DFT results

Crystal  Space group  Case  Functional  Result
S1 Sn1 Te1  -  isolated sheet  PBEsol  mean NN distance 2.786 Å; z_max − z_min of the atomic positions 3.991 Å; unit-cell edge length a 3.576 Å; average distance from the Sn site to its 6 nearest neighbors 2.890 Å
trigonal Hf1 N2 Nb1  P3m1  on the lattice of TiNbN2  PBE  mean NN distance 1.982 Å; average distance from the Hf site to its 4 nearest neighbors 2.025 Å